First-principles data

formula & space group & system & theory & remark & calculated smallest direct gap [eV] \\
\hline
Al2YLaO6 & R32 & uniaxially strained by +1.2% along [11-20] & DFT (PBEsol) & doubtful: the cells may differ in a second way, such as a distortion that only some of them made, so their differences needn't come from the stated change & 4.198 \\